{"compound": "amorphous Al2O3 surface with an OH density of 7.2 nm⁻²", "system": "reaction Mo(C6H6)2 → Mo(C6H6)* + C6H6 at a full inhibitor layer of acetic acid (bound by AcOH + OH* → C2H3O2* + H2O; 5.4 per nm²), less one molecule per cell,, 1.11 nm² cell", "method": "r²SCAN+rVV10", "remark": "an unconfirmed saddle; one patch of a glass that a learned potential made; the reference layer relaxed to a lower form; the slab has a lower form", "reacting Mo-O distance at the transition state [Å]": 3.38, "reacting Mo-C distance at the transition state (shortest of 6) [Å]": 2.22, "reacting Mo-C distance at the transition state (longest of 6) [Å]": 3.45}
{"compound": "amorphous SiO2 surface with an OH density of 4.1 nm⁻²", "system": "reaction [C2F3O2]* + MoO2Cl2 → Cl* + [C2F3O2]MoO2Cl at a full inhibitor layer of CF3COOH (bound by CF3COOH + OH* → C2O2F3* + H2O; 3.4 per nm²), 1.45 nm² cell", "method": "r²SCAN+rVV10", "remark": "one patch of a glass that a learned potential made; the slab has a lower form", "reacting Mo-O distance at the transition state [Å]": 2.11, "reacting Cl-Si distance at the transition state [Å]": 2.32, "reacting Mo-Cl distance at the transition state [Å]": 2.58, "reacting O-Si distance at the transition state [Å]": 2.12}